PBEsol gives Bi substituting for Se (site 1 of 2) in Pb4SSe3 [R-3m] (1 in 12) a length of lattice vector a of 4.283 Å, a cell length c of 42.13 Å, a mean dopant–neighbour distance over the 6 closest atoms of 3.109 Å and a change in average atomic volume of 0.632 %.
revPBE+D3 predicts that the (110) surface of zinc-blende CdTe [F-43m] (13.8 Å film) has a theoretical direct gap E<sub>g</sub>,dir of 1.407 eV. In experiments on bulk CdTe (cubic, F-43m), the band gap is 1.45 eV.
LDA gives the Li<sub>3</sub>AlGa<sub>2</sub>S<sub>3</sub>Se<sub>3</sub> (010) surface [Cm, #8] (5.5 Å thin film) an E<sub>vac</sub> − E<sub>CBM</sub> of 3.76 eV.
MS2 gives the B1 lithium chloride (110) surface (7.2 Å thin film) a theoretical bandgap of 5.68 eV. As measured, bulk LiCl (NaCl structure, Fm-3m) has a band gap of 9.3 eV.
PBE gives the In<sub>5</sub>GaAs<sub>6</sub> (010) surface [Cm, #8] (13.0 Å thin film) a valence band maximum below the vacuum level of 4.81 eV.
r²SCAN+rVV10 predicts that the Y<sub>3</sub>Ru (100) surface [Pnma, #62] (7.2 Å thin film) has a theoretical bandgap of 0.00 eV.
PBEsol predicts that neutral V<sub>Li</sub> (next to 8 Li) in Li<sub>3</sub>Au [Fm-3m, #225] (cell size N<sub>atoms</sub> = 32) has a mean density of states in a window of roughly ±0.4 eV centred on E<sub>F</sub> of 0.322 states/eV per atom.
PBEsol gives a neutral In vacancy (site 6 of 6) in In2PAs [Pmm2] (24-atom cell) a mean outward relaxation of the nearest neighbours around the defect of -0.590 Å and a displacement d<sub>max</sub> of the most displaced host atom of 0.615 Å.